First-principles data

At the PBEsol level, the Σ67 (972)[-111] symmetric tilt grain boundary in bcc W (remark: the same calculation in r2SCAN missed its lab check) shows a grain boundary energy of 2.530 J/m².
According to r2SCAN, the (10-18)[1-210] symmetric tilt grain boundary of hcp Ru (remark: this method missed its lab check) has a grain boundary energy of 1.726 J/m² and an excess volume per area of 0.18 Å.